With MACE-MPA-0 (machine-learned potential), we obtain for TiVRuSn in F-43m, no. 216 a V/N of 15.9 Å³/atom. Calculations on Sc2InGaO6 in R-3 with MACE-MPA-0+D3(BJ) (machine-learned potential) yield a V/N of 12.2 Å³/atom.